Crystal & Space group & Case & Method & Remark & Result \\
\hline
amorphous In-Ga-O with In:Ga = 3:1 & - & O atom (bonded to 3 In and 1 Ga; 2.46 Å from the defect) at an O vacancy (charge 0; the missing O was bonded to 2 In and 2 Ga; nearest metals Ga at 1.5 Å, Ga at 1.7 Å, In at 2.5 Å, In at 2.7 Å and In at 3.6 Å) & LAK on r2SCAN geometries & such values missed their lab check; a learned potential made the glass & quadrupole coupling C_Q of ¹⁷O -2.02 MHz \\
aqueous conversion of [Sc(H2PO4)2(H2O)4]⁺ (octahedral, singlet, ligand bound by 2 phosphoryl O, protonated at phosphoryl O ×4) to [Sc(H2PO4)2(H2O)4]⁺ (pentagonal bipyramidal, singlet, ligand bound by 3 phosphoryl O, protonated at phosphoryl O ×4) & - & ligand, in any protonation state: phosphate & PBE0-D3(BJ)/SMD//B3LYP-D4 with no outer waters & not checked against measurements & standard Gibbs energy change at 25 °C 12.9 kJ/mol \\
ordered Hf0.5Zr0.5O2 & Pc, monoclinic & F(O)-La(Zr) associate, polar orthorhombic phase, Hf and Zr in alternate (001) planes, charge -1, spin 1/2, on the O site with 1 Hf and 2 Zr at a mean 2.11 Å, about C1 symmetry, nucleus: Hf with 7 O at 2.04 to 2.25 Å, 3.48 Å from the atom with the most spin & PBEsol on HSE06 geometries & this charge is never the stable one & net spin on the atom (in its Voronoi cell) 0.010 electrons \\
monoclinic hafnia & - & W(Hf)-H(i) associate, charge 0, spin 1/2, about C1 symmetry, nucleus: Hf with 7 O at 2.06 to 2.25 Å, 3.5 Å from the atom with the most spin & r2SCAN on HSE06 geometries & - & net spin on the atom (in its Voronoi cell) 0.003 electrons \\
amorphous SiO2 containing one OH for every six silicon atoms (simulated as Si36O75H6) & - & reaction Si-OH + H2S → Si-SH + H2O of one molecule with one Si-OH bond, averaged over 3 representative bonds & rev-vdW-DF2 on r2SCAN+rVV10 geometries & barely checked against measurements; the glass is a bond-switching model; probably about 0.2 eV too low, to judge by coupled cluster on molecules; at some sites a higher saddle may lie on the way & transition-state energy (relative to the free gas and the empty glass) 1.35 eV; activation barrier (from the molecule's lowest state beside the bond) 1.70 eV \\
diamond cubic Si & Fd-3m & In on Si's site next to interstitial Cr, net spin 4 μB at charge +1 and 5 μB at charge 0 & HSE06 & such energies were too low in their lab check & vertical emission energy if radiative (electron capture at charge +1) 0.71 eV; vertical photoionization energy (electron release from charge 0) 0.89 eV; vertical emission energy if radiative (hole capture at charge 0) 0.25 eV; vertical photoionization energy (hole release from charge +1) 0.43 eV \\
oxygen interstitial defect in a-In-Zn-O, In/Zn = 1/3 & - & at a site where it rests at charge 0 as a peroxide ion, with O bonded to Zn at 1.94 Å, Zn at 2.08 Å, Zn at 2.15 Å, and O bonded to Zn at 1.99 Å, Zn at 2.14 Å, Zn at 2.29 Å, Fermi level at the conduction band minimum, against ½O2 & HSE06 & a learned potential made the glass; not checked against measurements, and a related check on crystals missed; one site in one model; includes a lasting rearrangement of the glass & formation energy (charge -2) -0.29 eV \\
TiSi2(131) surface step SiH2CH3(ad) → SiHCH3(ad) + H(ad) (Strukturbericht C54, Si/Ti-terminated, cell edges a < b < c) & - & - & harmonic transition-state theory on RPBE//rev-vdW-DF2 & - & log10 of the forward rate constant in s⁻¹ (200 °C) 10.2; log10 of the forward rate constant in s⁻¹ (300 °C) 10.8; log10 of the forward rate constant in s⁻¹ (400 °C) 11.2; log10 of the backward rate constant in s⁻¹ (300 °C, per site at unit coverages) 10.1 \\
amorphous phase of In-Ga-Zn-O with 1:3:2 cation stoichiometry & - & O atom (bonded to 1 In, 1 Ga and 2 Zn; 3.93 Å from the defect) at interstitial H (charge +1; as a hydroxyl; nearest metals Ga at 2.3 Å, Zn at 2.4 Å, Zn at 2.4 Å, Ga at 2.7 Å and Zn at 2.7 Å) & r2SCAN & such values missed their lab check; a learned potential made the glass & quadrupole coupling C_Q of ¹⁷O -2.06 MHz; field-gradient asymmetry η 0.15 \\
amorphous In-Ga-Zn oxide (In:Ga:Zn = 10:1:1) & - & In atom (bonded to 6 O; to 5 O without the defect; 2.83 Å from the defect) at an O vacancy holding two H (charge +2; as one H on metal and a hydroxyl; the missing O was bonded to 2 Ga and 1 Zn; nearest metals Ga at 1.8 Å, Zn at 1.9 Å, Ga at 2.8 Å, Ga at 3.2 Å and In at 3.5 Å) & HSE06 on r2SCAN geometries & such values missed their lab check, which had only other elements; a learned potential made the glass & quadrupole coupling C_Q of ¹¹⁵In -347 MHz \\
4H-SiC & P63mc & Mg on Si's site next to P on C's site, 4H polytype, charge +2, spin 3/2, on the quasi-cubic site of C and the quasi-cubic site of Si, about C3v symmetry, nucleus: Si with 4 C at 1.85 to 1.88 Å, 1.85 Å from the atom with the most spin, mean of 6 alike & DD-PBE0 on HSE06 geometries & - & net spin on the atom (in its Voronoi cell) 0.002 electrons \\
zinc-blende indium(III) phosphide & - & Cd(In)-P(In) associate, charge +1, Cs symmetry, local vibrational mode: the 8th highest of 9 found about its light atoms, in a phonon gap & r2SCAN & its lab check passed, but had no case like this; further local modes may be missing & harmonic wavenumber 189 cm-1 \\
Cu3Sn & Pmmn & (011) surface, D0a structure, axes b < c < a, 16.0 Å slab, relaxed in the 1×1 cell, cut between atomic planes 0.61 Å apart, with Cu outermost on both sides, for the outermost Cu atom & r2SCAN & - & outward displacement from the bulk site -0.30 Å; lateral displacement from the bulk site 0.09 Å; Bader charge -0.08 e; shortest Cu-Cu distance 2.437 Å \\
gaseous RuCl2I2 & - & - & r2SCAN-D4//ωB97X-D3(BJ) & a ground state's spin is unsure & energy of the triplet relative to the singlet 7.4 kJ/mol; energy of the quintet relative to the singlet -2.6 kJ/mol \\
aqueous cleavage of the Ge-Si bond of Ge(OH)-Si at a corner of a ten-atom cage cut from silicon and capped with H, as on a (111) face, with Si elsewhere (a cluster model of SiGe) by OH⁻ & - & 3 additional explicit water molecules, 1 M etchant, associative mechanism & ωB97M-V/SMD//B3LYP-D4 & this method missed its lab check; ωB97M-V's barriers for Ge and SiGe are far above those from measured etch rates & gas-phase electronic part of the Gibbs energy barrier at 25 °C -47.4 kJ/mol; continuum solvation part of the Gibbs energy barrier at 25 °C 93.7 kJ/mol; zero-point part of the Gibbs energy barrier at 25 °C -4.4 kJ/mol; thermal enthalpy part of the Gibbs energy barrier at 25 °C -0.4 kJ/mol; entropic (-TΔS) part of the Gibbs energy barrier at 25 °C 55.6 kJ/mol \\
HCOOH(ads) → HCO(ads) + OH(ads) on Ir(100) & - & - & r2SCAN+rVV10//rev-vdW-DF2 & not checked against measurements & reaction energy (each species adsorbed separately) -0.94 eV \\
the aqueous cleavage of the Si-Si bond of SiHF-Si on an edge of a ten-atom cage cut from silicon and capped with H, as on a (100) face (a cluster model of silicon) by HF2⁻ with NH4⁺ & - & 3 further explicit waters, etchant at 1 mol/L, its parts already together, associative path & PBE0-D3(BJ)/SMD//B3LYP-D4 & this method missed its lab check; the change with temperature is unreliable & log10 of the Eyring rate per bond in s⁻¹ (80 °C, 1 mol/L of preassociated etchant) 1.4 \\
polar orthorhombic (Pca21) ZrO2 with Lu on 6.25% of the cation sites and compensating vacancies on 1.56% of the O sites & - & clamped to the polar phase's (001) plane at +2% biaxial strain, in its own lowest orientation, one quasi-random Zr30Lu2O63 cell & HSE06 on r2SCAN+rVV10 geometries & not checked against measurements & calculated band gap (counting any defect levels) 4.90 eV \\
water-induced Si–Si bond scission in the Si(OH)3-Si(SiH3)3 cluster model of silicon in aqueous solution & - & microsolvated by 3 additional waters, in pure water, associative channel & LC-ωPBE-D3(BJ)/SMD//B3LYP-D4 & this method missed its lab check; the change with temperature is unreliable & log10 of the Eyring rate per bond in s⁻¹ (80 °C, in pure water) -0.7; log10 of the Eyring rate per bond in s⁻¹ (160 °C, in pure water) 0.3 \\
interstitial F at the Σ3 (112)[1-10] symmetric tilt grain boundary in L12 Al3Sc & - & areal solute density 0.61 atoms/nm² & r2SCAN & - & shortest F-Al distance 1.91 Å; shortest F-Sc distance 2.19 Å; Bader charge of the F solute -1.05 e; expansion normal to the boundary, relative to the clean one 0.07 Å \\
Os monomer on monolayer WSe2 & - & - & HSE06//r2SCAN+rVV10 & the same calculation in r2SCAN+rVV10 missed its lab check on barriers; the adatom is metastable, as it's lower once it enters or rearranges the surface; assumes that the spin changes freely along the path & hopping diffusion barrier in the easiest direction 0.922 eV \\
amorphous In-Zn oxide (In:Zn = 1:2) & - & Zn atom (with a share of the trapped electrons; neighbours O at 1.94, 1.97 and 2.07 Å; nearest metal Zn at 2.51 Å; 1.54 Å from the defect) at an O vacancy (charge 0; the missing O was bonded to 2 In and 2 Zn; nearest metals Zn at 1.5 Å, Zn at 1.6 Å, In at 2.3 Å, In at 2.6 Å and Zn at 2.9 Å) & r2SCAN & such values missed their lab check; a learned potential made the glass; the sign means little, as η is near 1 & quadrupole coupling C_Q of ⁶⁷Zn 15.1 MHz; field-gradient asymmetry η 0.99 \\
a-Si3N4 with 4.3 F/nm² and 4.3 NH/nm² & - & surface N atom (bonded to H and 2 Si, and to Hf of the adsorbate; 0.8 Å below the adsorbate-free surface's top heavy atom) beside intact adsorbed HfCl4, adsorbate coverage of 0.86 per nm² & r2SCAN on r2SCAN+rVV10 geometries & one small patch, and a learned potential made the glass; the surface is metastable, as it has a lower form & Bader charge of N (ground state) -1.95 e; Bader charge of N (with the core hole, counting its charge) -1.59 e \\
extra H atom at an interstitial site in an m-HfO2(010) stack between TiN(001) electrodes, O-enriched by 7.5 per nm² & - & in the electrode, 3.9 Å from interface 2, 9.4×10¹³ cm⁻² & r2SCAN & one site in one model; only metastable here & length of the H atom's shortest bond, to N 1.030 Å; Bader charge of the H atom 0.21 e \\
amorphous phase of In-Ga-Zn-O with 1:3:6 cation stoichiometry & - & O atom (bonded to 1 Ga and 3 Zn; 2.93 Å from the defect) at interstitial H (charge +1; as a hydroxyl; nearest metals Zn at 2.3 Å, Zn at 2.4 Å, Zn at 2.5 Å, Ga at 2.8 Å and Zn at 2.8 Å) & HSE06 on r2SCAN geometries & such values missed their lab check; a learned potential made the glass & quadrupole coupling C_Q of ¹⁷O -3.95 MHz \\
Ga2O3 in the amorphous state & - & Ga atom (bonded to 4 O; to 5 O without the defect; 2.28 Å from the defect) at an O vacancy holding two H (charge +2; as one H on metal and a hydroxyl; the missing O was bonded to 3 Ga; nearest metals Ga at 1.8 Å, Ga at 1.9 Å, Ga at 2.3 Å, Ga at 3.0 Å and Ga at 3.7 Å) & LAK on r2SCAN geometries & such values missed their lab check; a learned potential made the glass & quadrupole coupling C_Q of ⁷¹Ga 10.0 MHz \\
clean anatase TiO2(101) surface & - & surface Ti atom (bonded to 5 O, and to F of the adsorbate; 0.9 Å below the adsorbate-free surface's top heavy atom) beside intact adsorbed octafluorocyclobutane, adsorbate coverage of 0.86 per nm² & r2SCAN ΔSCF on r2SCAN+rVV10 geometries & its lab check passed, but had no case like this; less sure for a transition metal in a compound & core-level Ti 2p3/2 binding-energy shift (relative to the substrate's own line) -0.08 eV; initial-state part of the Ti 2p3/2 shift (relative to the substrate's own line) -0.32 eV; final-state (screening) part of the Ti 2p3/2 shift (relative to the substrate's own line) 0.24 eV \\
α-aluminum oxide & - & Ge(Al)-N(O) associate, charge +1, spin 1/2, about C1 symmetry, nucleus: Al with 5 O at 1.82 to 1.98 Å and 1 N at 2.05 Å, 2.05 Å from the atom with the most spin & HSE06 & - & net spin on the atom (in its Voronoi cell) 0.006 electrons; net p spin on the atom (in its PAW sphere) 0.001 electrons; net d spin on the atom (in its PAW sphere) 0.002 electrons \\
tungsten disilicide & I4/mmm, tetragonal & point defect Si(W) & PBEsol + dilute-defect thermodynamics & not checked against measurements; may not be converged with the cell's size & effective (Arrhenius) formation energy at 300 °C (stoichiometric crystal) 3.83 eV; effective (Arrhenius) formation energy at 300 °C (0.2 at.% excess Si) 0.83 eV; effective (Arrhenius) formation energy at 300 °C (0.2 at.% excess W) 8.72 eV \\
B-niobium(V) oxide & C2/c, monoclinic & point defect Ni(i) & DD-RSH-CAM & a lower state may be missing; this method missed its lab check on levels & zero phonon line (electron capture at charge +3) 3.77 eV; relaxation energy (electron capture at charge +3) 0.94 eV; mean phonon energy (electron capture at charge +3) 80 meV; lower bound on the Huang Rhys factor (electron capture at charge +3) 11.8; classical barrier to nonradiative capture (electron capture at charge +3) 2.12 eV; emission peak if radiative (electron capture at charge +3) 2.83 eV \\
ordered AlSb0.125As0.875 & F-43m, cubic & point defect Te(As), ordered alloy, 24g, 4 Al first neighbours averaging 2.47 Å, elemental-reservoir limit with zero chemical potential offsets & r2SCAN with HSE06 band edges & not checked against measurements & formation energy with Fermi level in mid gap 0.35 eV; most stable charge with Fermi level in mid gap 1 e \\
free-standing ZnO(110) film, zinc blende (F-43m), 10 cation layers & - & indices based on a 4.5 × 4.5 × 4.5 Å unit cell, 2×2 supercell, coverage of 6 H2O per 58 Å² on each side & r2SCAN+rVV10 & the same calculation in HSE06 missed its lab check; sensitive to the arrangement of H; the k-mesh can miss a band edge & ionisation energy (from the bulk band edge, mean of both faces) 5.20 eV \\